Computed values

Crystal, Symmetry, System, observed, Method, Remark, Result
RbC8 (10-10) surface, #191, 4.3 Å thick film, -, LDA, -, density of states within about 0.2 eV of the Fermi level 0.203 states/eV per atom
ScZnAlO4, Imma, -, -, LDA, doubtful, hole mass (harmonic mean over directions) 0.932 m_e
ScAgGe, -, "(10-10) slab, around 8 Å in thickness, indices relative to the ordered structure's axes, outermost Ag exchanged for Zn", -, PBEsol, -, mean distance to the nearest neighbour 2.649 Å; height between the outermost atoms 6.157 Å; distance from a replaced site to the nearest atom of the rest of the film 2.561 Å
ZrTiO4, P21, -, -, PBE, -, shortest distance between two atoms 1.866 Å
GaAl4P5, #8, -, -, PET-OMat-S (machine-learned potential), -, volume 20.9 Å³ per atom
Ti3Se4, P63/m, "S substituting for Se (4-fold site), 1 in 16", -, PET-OMat-S (machine-learned potential), -, substitution energy -0.35 eV
InAg2AuO2, #11, -, -, r2SCAN, -, volume 19.0 Å³ per atom
Na2TaNbO6, R3, -, -, PBEsol, -, mean electron mass 0.61 electron masses
MgAlInTiN4, #156, -, -, PBE, -, mean electron mass 0.79 electron masses
Sn (0001) surface, #194, "film thickness: 15.1 Å, termination: H", -, PBEsol, -, distance between the film's outermost nuclei other than H 12.14 Å; shortest distance between two atoms other than H 2.813 Å
AlFeP2S6, -, sheet, -, PBEsol, -, mean distance to the nearest neighbour 2.143 Å; height between the outermost atoms 3.015 Å; lattice constant a 5.860 Å; mean distance from Fe to its 6 nearest neighbours 2.455 Å; mean distance from Al to its 6 nearest neighbours 2.424 Å
HfWO4, #65, -, -, CHGNet 0.3.0 (machine-learned potential), doubtful: it relaxed to a cell whose proportions differ from the given one's by over 8%, lowest optical phonon at the zone centre (negative if imaginary) -387.7 cm⁻¹
ferroelectric orthorhombic HfO2 (1 0 0) surface, -, 5.2 Å thick film, HfO2 (phase not stated): electron affinity = 2.5 eV, rSCAN, -, electron affinity 3.21 eV
Zn2Al5, C2/m, "(100) surface, 9.4 Å film", -, PBEsol, doubtful: it includes the strain energy of another functional's geometry, surface energy 0.99 J/m²
cubic SnP (0 0 1) surface, -, 5.6 Å thick film, -, PBE, -, mean distance to the nearest neighbour 2.687 Å; distance between the film's outermost nuclei 3.053 Å; shortest distance between two atoms 2.687 Å
H5As2PO10, #2, -, -, r2SCAN, doubtful: it includes the strain energy of another functional's geometry, energy of formation -1.32 eV per atom